Simulation summary

formula & space group & system & functional & remark & result & expt. \\
\hline
Mg2Ga2Al3 & C2/m & (010) surface, 10.1 Å film & HSE & doubtful: it includes the strain energy of another functional's geometry & surface energy 0.97 J/m2 & - \\
(001) orthorhombic BaCu$_{2}$HfSe$_{4}$ surface & #23 & 8.5 Å thick film & HISS & - & electron affinity 2.93 eV & - \\
monoclinic PbCd$_{3}$Se$_{3}$S & #8 & - & GGA-PBEsol & - & volume 27.8 Å³/atom & - \\
(11-20) trigonal ordered ZnS$_{0.25}$Se$_{0.75}$ surface & #156 & 9.8 Å thick film & PET-OMat-S (machine-learned potential) & - & surface energy 0.27 J/m2 & - \\
orthorhombic ordered LaAl$_{2}$Sn$_{0.5}$Si$_{1.5}$ & #38 & - & GGA-PBEsol & - & volume 20.2 Å³/atom & - \\
quartz (SiO$_{2}$) & #154 & Be$_\text{Si}$, substituted fraction x = 1/9 & r²SCAN & - & substitution energy 6.59 eV & - \\
monoclinic Nb$_{2}$Te$_{3}$ & #12 & - & r²SCAN & - & computed band gap 0.00 eV & - \\
monoclinic Sn$_{3}$Pt$_{2}$S$_{10}$ & #12 & - & rVV10 & - & energy of formation -0.49 eV/atom & - \\
In2PbF4 & - & neutral Pb vacancy in a sheet, 28-atom cell, from the pure elements & r²SCAN & - & defect formation energy 3.07 eV & - \\
hexagonal ordered YAs$_{0.5}$Sb$_{0.5}$ & #194 & - & GGA-PBEsol & - & energy of formation -1.36 eV/atom & - \\
trigonal SrMn$_{2}$Sb$_{2}$ & #164 & S$_\text{Sb}$, substituted fraction x = 1/12 & LDA & doubtful & net spin moment of the cell 0.104 μB; largest spin moment on one atom 4.160 μB & - \\
tetragonal Hf$_{5}$Zn & #123 & v$_\text{Zn}$ (q = 0), 24 atoms per supercell & r²SCAN & - & mean outward shift of the defect site's first shell of neighbours -0.051 Å; largest shift of a host atom 0.077 Å & - \\
(001) monoclinic Mg$_{4}$Co surface & #15 & 15.6 Å thick film & LDA & - & net moment 0.12 μB/atom & - \\
monoclinic MnFe$_{3}$Co & #8 & - & MACE-MPA-0 (machine-learned potential) & - & lowest optical phonon at the zone centre (negative if imaginary) 120.3 cm⁻¹ & - \\
Al$_{2}$SbBi & - & thin film exposing the (110) face, approximately 9 Å thick & LDA & - & electron affinity 4.28 eV & - \\
TiTa2B4 & Immm & Nb substituting for Ta, 1 in 10 & AM05 & doubtful: it includes the strain energy of another functional's geometry & substitution energy 0.07 eV & - \\
triclinic ZrTaO$_{4}$ & #2 & Nb$_\text{Zr}$, substituted fraction x = 1/6 & r²SCAN & - & lattice constant a 4.845 Å; lattice constant b 5.778 Å; lattice constant c 5.762 Å; mean distance from the doped site to its 6 nearest neighbours 2.136 Å; change in volume per atom -1.025 % & - \\
Hf2Ge & I4/mcm & - & HSE12s & - & density of states within about 0.4 eV of the Fermi level 0.311 states/eV per atom & - \\
(110) Heusler NbCo$_{2}$Al surface & - & 4.2 Å thick film & PET-OMat-S (machine-learned potential) & - & surface energy 1.98 J/m2 & - \\
monoclinic Sr$_{2}$PdNiAs$_{4}$ & #6 & Cd$_\text{Pd}$, substituted fraction x = 1/4 & r²SCAN & doubtful: it includes the strain energy of another functional's geometry & substitution energy 1.34 eV & - \\
In2Ga2S3Te & Pm & Mg substituting for In (6-fold site), 1 in 8 & GGA-PBEsol & - & substitution energy -0.39 eV & - \\
Ta2Nb2Ru & I4/mmm & Sc substituting for Ta, 1 in 10 & HSE & - & substitution energy 0.28 eV & - \\
(001) tetragonal Ta$_{2}$WC$_{3}$ surface & #139 & 13.2 Å thick film & HSE & doubtful & work function 3.81 eV & - \\
triclinic K$_{2}$PbSSe & #2 & - & GGA-PBEsol & doubtful: it relaxed to a cell whose proportions differ from the given one's by over 8% & computed widest gap near the Fermi level 1.196 eV; computed gap between filled and empty levels 1.196 eV & - \\
(110) tetragonal Sc$_{2}$PtSn surface & #123 & 4.6 Å thick film & GGA-PBEsol & - & density of states within about 0.2 eV of the Fermi level 0.875 states/eV per atom & - \\
CrBr2 & P42/mnm & (001) surface, 9.4 Å film & HISS & - & computed band gap 3.29 eV & - \\
rhombohedral Ag$_{2}$CrBr$_{6}$ & #148 & two-dimensional structure, number of layers: 1 & r²SCAN+rVV10 & - & net moment 0.22 μB/atom & - \\
rhombohedral VRuCoSi$_{3}$ & #160 & Pt$_\text{Ru}$, substituted fraction x = 1/4 & GGA-PBEsol & - & density of states within about 0.4 eV of the Fermi level 0.644 states/eV per atom & - \\
monoclinic ScCu$_{4}$Ga$_{3}$O$_{8}$ & #10 & Cu$_\text{i}$ (q = 0), 32 atoms per supercell & HSE & - & computed widest gap near the Fermi level 1.857 eV; computed gap between filled and empty levels 0.000 eV & - \\
tetragonal GdB$_{4}$ & #127 & Ca$_\text{Gd}$, substituted fraction x = 1/8 & GGA-PBEsol & - & density of states within about 0.4 eV of the Fermi level 0.169 states/eV per atom; spin polarisation near the Fermi level -24.37 %; net spin moment of the cell 48.57 μB; largest spin moment on one atom 6.905 μB & - \\
cubic Mn$_{2}$CoAl & #216 & W$_\text{Co}$, substituted fraction x = 1/8 & r²SCAN+rVV10 & doubtful & net spin moment of the cell 61 μB; largest spin moment on one atom 3.649 μB & - \\
Sb2Se3 & P21/m & (010) surface, 6.0 Å film & HISS & - & electron affinity 4.76 eV & Sb2Se3 (Pnma): electron affinity 4.15 eV \\